Calculated properties

With DFT (PBEsol), we obtain for the (100) surface of CaIrNiP2 [I-4m2] (7.9 Å film) a work function of 4.0 eV. With DFT (PBEsol), we obtain for TiTa4W5 [P4/mmm] an elastic constant C33 of 353.4 GPa, an elastic constant C44 of 67.90 GPa, a Poisson's ratio (Hill average) of 0.366, a longitudinal speed of sound in a polycrystal of 4.506 km/s, a transverse speed of sound in a polycrystal of 2.070 km/s and an elastic Debye temperature of 273.8 K. Calculations on Fe2Pt3Ni (110) [P4/mmm] (slab thickness = 7.6 Å) with HSEsol (remark: doubtful: it includes the strain energy of another functional's geometry) yield a surface energy of 2.2 J/m². Calculations on SrVZnF6 [P312] with hybrid DFT (HSE06) yield a calculated band gap of 2.8 eV. With DFT (PBEsol), we obtain for RuBiPb [Fdd2] (remark: doubtful: the cell and its end members may not have kept one structure) an energy of mixing from RuBi2 and RuPb2 in the Pnnm structure of 48.00 meV/atom. Calculations on BeZn3Se2S2 [Cmm2] with AM05+U yield a calculated band gap of 2.6 eV. With AM05, we obtain for a neutral Pd-on-Ag antisite in PdAg3 [P63/mmc] (24-atom cell) (remark: doubtful) a density of states within about 0.4 eV of the Fermi level of 0.339 states/eV per atom. Calculations on caesium lead iodide [Cmcm] with PET-OMAD-S (machine-learned potential) yield a bulk modulus of 13 GPa. Measurements on CsPbI3 (orthorhombic Pnma) find a bulk modulus of 27.7 GPa (298 K, synchrotron XRD).